Q: What does SevenNet-l3i5 (machine-learned potential) give for a Se dopant on a P site (Se_P) in GaInP2 [C2/m] (substituted fraction x = 1/18)?
A: The substitution energy is -1.69 eV.